Simulation summary

Co$_{3}$Ni (P2$_{1}$/m, monoclinic)
functional: r2SCAN meta-GGA
remark: metallic, and in good metals electrons carry most of the heat
bulk over shear modulus: 2.11
longitudinal sound speed: 6.35 km/s
transverse sound speed: 3.42 km/s
mean sound speed: 3.82 km/s
Debye temperature: 517 K
minimum lattice thermal conductivity: 1.5 W/(m K)